r²SCAN run on Fe7Al in R-3m, (11-23) surface plane finished: surface energy σ = 2.40 J/m2
r²SCAN run on Nb3Pd4C3 in P-3 finished: mean atomic volume = 13.1 Å³/atom